Compound	Symmetry	Method	Remark	Calculated VBM–CBM gap [eV]
orthorhombic LiGeIrO4	Imma	HSE06	-	3.82
orthorhombic SmSCl	Pmmn	HSE06	4f levels left out	3.59